Computed values

formula  symmetry  system  functional  result
Ge4SiC3  P-6m2  -  r2SCAN+rVV10  unit-cell parameter a 3.444 Å; lattice parameter c 14.26 Å; density 4.020 g/cm³; average nearest-neighbour interatomic distance 1.989 Å
CuPtPd4Au2  I4/mmm  -  DFT-LDA  N(E) within ~0.2 eV of EF 1.005 states/eV per atom
C4H4I2ZnN2  Imma  at 3 GPa  rVV10  CBM effective mass 0.99 m₀
ScSb3Se4TeS  Pm  at 1.5 GPa  r2SCAN0  computed Eg 1.22 eV
TiZr2C2  Immm  -  HSE06 hybrid DFT  lowest optical phonon frequency at Γ (imaginary shown as negative) 210.8 cm⁻¹
Cu4Ge2TeSSe4  Cm  (010) in-plane biaxial strain of -1%  DFT (PBEsol)  volume per atom 21.2 Å^3/atom
Sr2AsBr  R-3m  on the lattice of Sr2AsCl  r2SCAN meta-GGA  CBM effective mass 0.41 m₀
NbMoN2  P-3m1  -  r2SCAN meta-GGA  E_form -0.85 eV per atom